Calculated properties

Ni₃In₂Te₂ in C2/m, #12 by DFT (r2SCAN) => mean bond length between the In site and its 5 nearest neighbours 2.673 Å
In₆O₃N₂ in C2/m, #12 by DFT (r2SCAN) => mean bond length between the In site and its 5 nearest neighbours 2.454 Å